DFT results

When P substituting for O (next to 1 W) in MoWO6 in P4mm (under +1.5% of biaxial strain in the (001) plane, 4.17% P) is calculated with DFT (r2SCAN) (remark: doubtful: the moment doesn't fit the electron count, so bands are partly filled on this k-mesh), the cell spin magnetic moment is 2.124 μ_B and the largest atomic spin magnetic moment is 0.750 μ_B.

When a neutral vacancy on the Mg sublattice in InGaMgO4 in R3m, rhombohedral (28-atom supercell) is calculated with DFT-PBEsol, the cell spin magnetic moment is 2 μ_B and the largest atomic spin magnetic moment is 0.366 μ_B.

We ran rSCAN on neutral La on the Rb site in RbLaS2 in R-3m, rhombohedral (biaxially strained by -2% in the (0001) plane, cell of 28 atoms) (remark: doubtful) and found that its cell spin magnetic moment is 0.253 μ_B and its largest atomic spin magnetic moment is 0.046 μ_B.

We ran DFT-PBE on a neutral Pt-on-Ti antisite in TiPtSi in I-4m2 (under -0.8% of biaxial strain in the (001) plane (on the ordered crystal's own axes), 24-atom cell) (remark: doubtful: the moment doesn't fit the electron count, so bands are partly filled on this k-mesh) and found that its cell spin magnetic moment is 1.028 μ_B and its largest atomic spin magnetic moment is 0.224 μ_B.

We ran r²SCAN+rVV10 on a Bi atom occupying a S lattice site (site 3 of 3) in Hf2TiS3Se3 in P3m1, trigonal (sublattice concentration 1/12) (remark: doubtful: the moment doesn't fit the electron count, so bands are partly filled on this k-mesh) and found that its cell spin magnetic moment is 0.556 μ_B and its largest atomic spin magnetic moment is 0.147 μ_B.

We ran DFT-PBE on a neutral O vacancy in MnO in R-3m (under +4.5% of biaxial strain in the (0001) plane, 32-atom cell) and found that its cell spin magnetic moment is 0.000 μ_B and its largest atomic spin magnetic moment is 4.077 μ_B.

When a neutral native Rb interstitial in RbLuOS in R3m, rhombohedral (28-atom supercell) is calculated with r²SCAN+rVV10, the cell spin magnetic moment is 0.910 μ_B and the largest atomic spin magnetic moment is 0.025 μ_B.

We ran LAK on a Se atom occupying a F lattice site in rutile MnF2 in P4_2/mnm, tetragonal (sublattice concentration 1/16) (remark: doubtful) and found that its cell spin magnetic moment is 1 μ_B.

We ran PW91 on In substituting for Si (site 2 of 2) in HfZrSi2O8 in I-4m2 (1 in 6) (remark: doubtful: the moment doesn't fit the electron count, so bands are partly filled on this k-mesh) and found that its cell spin magnetic moment is 0.528 μ_B and its largest atomic spin magnetic moment is 0.070 μ_B.

We ran DFT-PBEsol on a neutral vacancy on the Mg sublattice in Mg2HgSeTe2 in I-4m2, tetragonal ((001) biaxial strain ε = +2.4% (indexed on the ordered crystal's axes), 30 atoms per cell) (remark: doubtful) and found that its cell spin magnetic moment is 0.201 μ_B and its largest atomic spin magnetic moment is 0.023 μ_B.

When Mn substituting for Si (next to 4 Ge) in Ge2Si in C2/m (25% Mn) is calculated with DFT (LDA), the cell spin magnetic moment is 3.055 μ_B and the largest atomic spin magnetic moment is 3.055 μ_B.

We ran PBE+D3(BJ) on a Ca atom occupying a Na lattice site (site 2 of 2) in NaS in Cmcm, orthorhombic (25% Ca doping, +1.5% biaxial strain in the (11-20) plane) and found that its cell spin magnetic moment is 0.986 μ_B and its largest atomic spin magnetic moment is 0.441 μ_B.

We ran PBE+D3(BJ) on a neutral vacancy on the S sublattice (site 2 of 3) in ZrSnS3Se in P3m1, trigonal (24-atom supercell) (remark: doubtful: the moment doesn't fit the electron count, so bands are partly filled on this k-mesh) and found that its cell spin magnetic moment is 0.885 μ_B and its largest atomic spin magnetic moment is 0.111 μ_B.

We ran DFT-PBEsol on a neutral Ge vacancy in a sheet of GeSb2SeTe3 (28-atom cell) (remark: doubtful) and found that its cell spin magnetic moment is 0.185 μ_B and its largest atomic spin magnetic moment is 0.017 μ_B.

We ran DFT-PBE on a neutral vacancy on the N sublattice (next to 1 Al and 3 Ga) in Ga3ScAl2N6 in P31m, trigonal (36-atom supercell) (remark: doubtful) and found that its cell spin magnetic moment is 0.076 μ_B and its largest atomic spin magnetic moment is 0.009 μ_B.

We ran DFT-PBE on a neutral vacancy on the Sn sublattice (site 5 of 5) in Sn5Si7 in P3m1, trigonal (36-atom supercell) (remark: doubtful) and found that its cell spin magnetic moment is 0.225 μ_B and its largest atomic spin magnetic moment is 0.013 μ_B.

We ran hybrid DFT (HSE06) on a neutral As interstitial in In3PAs2 in I-4m2 (under -1.5% of biaxial strain in the (001) plane, 30-atom cell) (remark: doubtful) and found that its cell spin magnetic moment is 1 μ_B.

We ran TPSS on a neutral vacancy on the F sublattice (site 2 of 2) in Li2MnF6 in P4_2/mnm, tetragonal (36-atom supercell) (remark: doubtful) and found that its cell spin magnetic moment is 5 μ_B and its largest atomic spin magnetic moment is 3.557 μ_B.

When a N atom occupying an O lattice site (next to 4 Y) in LaYO3 in P-3m1, trigonal (x_N = 16.7%) is calculated with DFT (LDA), the cell spin magnetic moment is 1 μ_B and the largest atomic spin magnetic moment is 0.560 μ_B.

When a N atom occupying an O lattice site (next to 1 Ga) in Sc2InGaO6 in Cm, monoclinic (sublattice concentration 1/18) is calculated with DFT-PBE, the cell spin magnetic moment is 1 μ_B and the largest atomic spin magnetic moment is 0.582 μ_B.

We ran PBE+D3(BJ) on an Al atom occupying a Zn lattice site in Cu2ZnSnS4 in I-42m, tetragonal (sublattice concentration 1/4) (remark: doubtful) and found that its cell spin magnetic moment is 0.455 μ_B and its largest atomic spin magnetic moment is 0.051 μ_B.

We ran DFT-PBEsol on a neutral vacancy on the O sublattice in ferroelectric NaNO2 (32-atom supercell) and found that its cell spin magnetic moment is 2 μ_B and its largest atomic spin magnetic moment is 0.527 μ_B.

When As substituting for Se (next to 3 Bi) in a sheet of Bi3SbSe3Te3 (1 in 6) is calculated with DFT (r2SCAN) (remark: doubtful: the moment doesn't fit the electron count, so bands are partly filled on this k-mesh), the cell spin magnetic moment is 0.778 μ_B and the largest atomic spin magnetic moment is 0.122 μ_B.

When a neutral vacancy on the Ru sublattice in Fe7Ru in Im-3m, cubic (32-atom supercell) is calculated with DFT-PBEsol (remark: doubtful), the cell spin magnetic moment is 65.47 μ_B.